First-principles data

| Crystal | Case | Functional | Remark | Result |
|---|---|---|---|---|
| titanium-doped tetragonal-phase Hf0.75Zr0.25O2 (P42/nmc), doping level 6.25% of cation sites | stress-free, one quasi-random Hf23Zr7Ti2O64 cell | hybrid DFT (HSE06) | the same calculation in r2SCAN+rVV10 missed its lab check; the tetragonal cell is distorted, and is tetragonal only on average; the cell is held, and may deform if free; linear only in small fields | tr(ε^S)/3 (static, relative) 48.0; smallest principal component of the clamped static dielectric tensor 19.0; intermediate principal value of the clamped static dielectric tensor 53.5; largest eigenvalue of the static dielectric tensor at fixed strain 71.4 |
| rocksalt MgO with 1 Mg replaced by Cd in a supercell of 16 formula units | stress-free, space group Im-3m, pseudocubic axes a ≤ b ≤ c, single domain at 0 K and fixed strain | r2SCAN+rVV10 with PBEsol's Born charges and ε∞ | this method missed its lab check; r2SCAN+rVV10 misses the rise in permittivity seen in real (Be,Mg)O films | average static permittivity ⟨εs⟩ 10.5; static dielectric tensor component εaa 10.5; zero-frequency dielectric constant for E ∥ b 10.5; static permittivity εc 10.5 |
| silicon-doped tetragonal-phase Hf0.75Zr0.25O2 (P42/nmc), doping level 3.12% of cation sites | stress-free, one quasi-random Hf23Zr8SiO64 cell | hybrid DFT (HSE06) | the same calculation in r2SCAN+rVV10 missed its lab check; the tetragonal cell is distorted, and is tetragonal only on average; functionals disagree widely | tr(ε^S)/3 (static, relative) 28.3; smallest principal component of the clamped static dielectric tensor 18.2; intermediate principal value of the clamped static dielectric tensor 30.9; largest eigenvalue of the static dielectric tensor at fixed strain 35.7 |
| Ba-alloyed RP Sr4Ti3O10 (4 Sr → Ba per 2 f.u.) | lowest arrangement found, stress-free, space group I4/mmm, the ideal Ruddlesden-Popper cell's axes a ≤ b, single domain at 0 K and fixed strain | DFT-LDA | the same calculation in r2SCAN+rVV10 missed its lab check; a very soft mode makes the permittivity uncertain along one axis; functionals disagree over twofold along one direction; functionals disagree on whether it's polar | average static permittivity ⟨εs⟩ 451; static dielectric tensor component εaa 660; zero-frequency dielectric constant for E ∥ b 660; static permittivity εc 41.4 |
| a (001) superlattice of perovskite BaTiO3 and CaTiO3 | 1 and 1 cation planes in turn, stress-free, space group Pmm2, pseudocubic axes a ≤ b, single domain at 0 K and fixed strain | r2SCAN+rVV10 with PBEsol's Born charges and ε∞ | this method missed its lab check; the cell is polar, so this may be a frozen ferroelectric's response | average static permittivity ⟨εs⟩ 93.2; zero-frequency relative permittivity along the layer normal 131; static dielectric tensor component εaa 123; zero-frequency dielectric constant for E ∥ b 26.3; static permittivity εc 131 |
| tetragonal (P42/nmc) ZrO2 with Sc on 6.25% of the cation sites and Cl on 3.12% of the anion sites | stress-free, one quasi-random Zr30Sc2O62Cl2 cell | DFT (r2SCAN) | the same calculation in r2SCAN+rVV10 missed its lab check; the tetragonal cell is distorted, and is tetragonal only on average; linear only in small fields; functionals disagree widely | tr(ε^S)/3 (static, relative) 41.6; smallest principal component of the clamped static dielectric tensor 19.8; intermediate principal value of the clamped static dielectric tensor 45.7; largest eigenvalue of the static dielectric tensor at fixed strain 59.3 |
| rutile TiO2 with 1 Ti replaced by In and 1 O by Cl in a supercell of 16 formula units | lowest arrangement found, stress-free, space group Cm, the ideal rutile cell's axes a ≤ b, single domain at 0 K and fixed strain | DFT-LDA | the same calculation in r2SCAN+rVV10 missed its lab check; the rutile cell can't hold a distortion that may lower it; a very soft mode makes the permittivity uncertain along one axis; the cell is polar, so this may be a frozen ferroelectric's response; undoped rutile TiO2 comes out much too soft | average static permittivity ⟨εs⟩ 186; static dielectric tensor component εaa 84.1; zero-frequency dielectric constant for E ∥ b 84.3; static permittivity εc 388 |
| rock-salt MgO with 2 Ti for Mg and 2 Mg vacancies in 16 formula units | lowest arrangement found, stress-free, space group C2/m, pseudocubic axes a ≤ b ≤ c, single domain at 0 K and fixed strain | DFT (PBEsol) | the same calculation in r2SCAN+rVV10 missed its lab check; r2SCAN+rVV10 misses the rise in permittivity seen in real (Be,Mg)O films | average static permittivity ⟨εs⟩ 16.5; static dielectric tensor component εaa 17.1; zero-frequency dielectric constant for E ∥ b 19.9; static permittivity εc 12.7 |
| rutile TiO2 with 1 Ti replaced by Dy and 1 O by F in a supercell of 16 formula units | lowest arrangement found, stress-free, space group Cm, the ideal rutile cell's axes a ≤ b, single domain at 0 K and fixed strain | DFT (PBEsol) | the same calculation in r2SCAN+rVV10 missed its lab check; the rutile cell can't hold a distortion that may lower it; the cell is polar, so this may be a frozen ferroelectric's response; undoped rutile TiO2 comes out much too soft | average static permittivity ⟨εs⟩ 216; static dielectric tensor component εaa 174; zero-frequency dielectric constant for E ∥ b 178; static permittivity εc 297 |
| Eu-substituted polar orthorhombic ZrO2 with Eu on 12.5% of cation sites and 3.12% of the O sites vacant to compensate it | stress-free, one quasi-random Zr28Eu4O62 cell | r2SCAN+rVV10 | a more distorted form of the stress-free polar phase is lower | tr(ε^S)/3 (static, relative) 27.2; static dielectric constant for E ∥ a (long axis), clamped cell 20.9; clamped static relative permittivity along b 26.5; ε33^S (static, polar axis c) 34.1 |
| tetragonal (P42/nmc) Hf0.75Zr0.25O2 with Gd on 12.5% of the cation sites and compensating vacancies on 3.12% of the O sites | stress-free, one quasi-random Hf21Zr7Gd4O62 cell | r2SCAN+rVV10 | this method missed its lab check; the cell is held, and may deform if free; linear only in small fields; nearer to cubic than to tetragonal | tr(ε^S)/3 (static, relative) 33.9; smallest principal component of the clamped static dielectric tensor 29.6; intermediate principal value of the clamped static dielectric tensor 32.0; largest eigenvalue of the static dielectric tensor at fixed strain 40.1 |
| V,N-codoped t-HfO2 (P42/nmc) with 12.5% V on the cation sublattice and 6.25% N on the anion sublattice | stress-free, one quasi-random Hf28V4O60N4 cell | r2SCAN+rVV10 | this method missed its lab check; the tetragonal cell is distorted, and is tetragonal only on average | tr(ε^S)/3 (static, relative) 34.3; smallest principal component of the clamped static dielectric tensor 19.4; intermediate principal value of the clamped static dielectric tensor 38.6; largest eigenvalue of the static dielectric tensor at fixed strain 44.8 |
| tetragonal (P42/nmc) phase of Hf0.75Zr0.25O2 doped with Ga on 12.5% of cation sites, with 3.12% of the O sites vacant for charge compensation | stress-free, one quasi-random Hf21Zr7Ga4O62 cell | r2SCAN+rVV10 | this method missed its lab check; the tetragonal cell is distorted, and is tetragonal only on average | tr(ε^S)/3 (static, relative) 26.9; smallest principal component of the clamped static dielectric tensor 23.9; intermediate principal value of the clamped static dielectric tensor 27.5; largest eigenvalue of the static dielectric tensor at fixed strain 29.4 |
| polar orthorhombic (Pca21) Hf0.5Zr0.5O2 with Ge on 6.25% of the cation sites and Ce on 6.25% of the cation sites | stress-free, one quasi-random Hf14Zr14Ge2Ce2O64 cell | r2SCAN+rVV10 | - | tr(ε^S)/3 (static, relative) 25.9; static dielectric constant for E ∥ a (long axis), clamped cell 20.7; clamped static relative permittivity along b 27.7; ε33^S (static, polar axis c) 29.1 |
| polar orthorhombic (Pca21) HfO2 with Sc on 6.25% of the cation sites and H on 3.12% of the anion sites | stress-free, one quasi-random Hf30Sc2O62H2 cell | r2SCAN+rVV10 | - | tr(ε^S)/3 (static, relative) 20.6; static dielectric constant for E ∥ a (long axis), clamped cell 18.4; clamped static relative permittivity along b 21.8; ε33^S (static, polar axis c) 21.6 |
| tetragonal (P42/nmc) HfO2 with Y on 3.12% of the cation sites and V on 3.12% of the cation sites | stress-free, one quasi-random Hf30YVO64 cell | hybrid DFT (HSE06) | the same calculation in r2SCAN+rVV10 missed its lab check; the tetragonal cell is distorted, and is tetragonal only on average; the cell is held, and may deform if free; linear only in small fields | tr(ε^S)/3 (static, relative) 31.4; smallest principal component of the clamped static dielectric tensor 18.6; intermediate principal value of the clamped static dielectric tensor 33.4; largest eigenvalue of the static dielectric tensor at fixed strain 42.1 |
| tetragonal polymorph of HfO2 (P42/nmc) with 3.12% of its cation sites taken by Ca and 3.12% by Mo | stress-free, one quasi-random Hf30CaMoO64 cell | DFT (PBEsol) | the same calculation in r2SCAN+rVV10 missed its lab check; the tetragonal cell is distorted, and is tetragonal only on average; linear only in small fields | tr(ε^S)/3 (static, relative) 47.9; smallest principal component of the clamped static dielectric tensor 21.7; intermediate principal value of the clamped static dielectric tensor 57.9; largest eigenvalue of the static dielectric tensor at fixed strain 63.9 |
| perovskite CaTiO3 with 1 La for Ca and 1 Na for Ca in 8 formula units | lowest arrangement found, stress-free, space group Pm, pseudocubic axes a ≤ b ≤ c, single domain at 0 K and fixed strain | DFT (PBEsol) | the same calculation in r2SCAN+rVV10 missed its lab check; the perovskite cell's tilts and polarity may come from its cation order; the cell is polar, so this may be a frozen ferroelectric's response; r2SCAN+rVV10 overestimates undoped CaTiO3's permittivity | average static permittivity ⟨εs⟩ 201; static dielectric tensor component εaa 355; zero-frequency dielectric constant for E ∥ b 172; static permittivity εc 76.4 |
| (B, Ta) co-doped rutile TiO2 with 1 B and 1 Ta on Ti sites in 16 formula units | lowest arrangement found, stress-free, space group P1, the ideal rutile cell's axes a ≤ b, single domain at 0 K and fixed strain | DFT-LDA | the same calculation in r2SCAN+rVV10 missed its lab check; the rutile cell can't hold a distortion that may lower it; the cell is polar, so this may be a frozen ferroelectric's response; undoped rutile TiO2 comes out much too soft | average static permittivity ⟨εs⟩ 129; static dielectric tensor component εaa 112; zero-frequency dielectric constant for E ∥ b 116; static permittivity εc 158 |
| tetragonal polymorph of ZrO2 (P42/nmc) with 6.25% of its cation sites taken by Ge and 6.25% by Ti | stress-free, one quasi-random Zr28Ge2Ti2O64 cell | DFT (PBEsol) | the same calculation in r2SCAN+rVV10 missed its lab check | tr(ε^S)/3 (static, relative) 44.0; smallest principal component of the clamped static dielectric tensor 20.1; intermediate principal value of the clamped static dielectric tensor 50.5; largest eigenvalue of the static dielectric tensor at fixed strain 61.5 |
| tetragonal (P42/nmc) Hf0.5Zr0.5O2 with uncompensated vacancies on 3.12% of the O sites | clamped to the polar phase's (001) plane at -2% biaxial strain, in its own lowest orientation, one quasi-random Hf16Zr16O62 cell | DFT (r2SCAN) | the same calculation in r2SCAN+rVV10 missed its lab check | tr(ε^S)/3 (static, relative) 73.1; through-thickness static dielectric constant κ at constant strain, for a film with its fourfold axis along the normal 17.9; smallest principal component of the clamped static dielectric tensor 17.8; intermediate principal value of the clamped static dielectric tensor 86.3; largest eigenvalue of the static dielectric tensor at fixed strain 115.2 |
| polar orthorhombic (Pca21) ZrO2 with La on 12.5% of the cation sites and Mo on 6.25% of the cation sites | stress-free, one quasi-random Zr26La4Mo2O64 cell | r2SCAN+rVV10 | - | tr(ε^S)/3 (static, relative) 30.2; static dielectric constant for E ∥ a (long axis), clamped cell 22.9; clamped static relative permittivity along b 33.1; ε33^S (static, polar axis c) 34.5 |
| tetragonal Hf0.5Zr0.5O2 in P42/nmc with Gd at 6.25% and Si at 3.12% of the cation sites and O vacancies at 1.56% of the O sites for charge neutrality | stress-free, one quasi-random Zr15Hf14Gd2SiO63 cell | DFT (PBEsol) | the same calculation in r2SCAN+rVV10 missed its lab check | tr(ε^S)/3 (static, relative) 36.7; smallest principal component of the clamped static dielectric tensor 22.1; intermediate principal value of the clamped static dielectric tensor 43.0; largest eigenvalue of the static dielectric tensor at fixed strain 45.1 |
| perovskite BaTiO3 with 1 Ca for Ti and 1 O vacancy in 8 formula units | lowest arrangement found, stress-free, space group Pm, pseudocubic axes a ≤ b ≤ c, single domain at 0 K and fixed strain | DFT-LDA | the same calculation in r2SCAN+rVV10 missed its lab check; functionals give different space groups; the cell is polar, so this may be a frozen ferroelectric's response | average static permittivity ⟨εs⟩ 75.0; static dielectric tensor component εaa 173 |